crystal	symmetry	functional	V_zz at the K nucleus [×10²¹ V/m²]	EFG asymmetry parameter η at the K site	magnitude of the K quadrupole coupling constant [MHz]	frequency of the uppermost K NQR line [MHz]	V_zz at the Si nucleus [×10²¹ V/m²]	EFG asymmetry parameter η at the Si site
KNdSiSe₄	P2₁	r2SCAN+rVV10	0.84	0.39	1.22	0.625	-0.89	0.51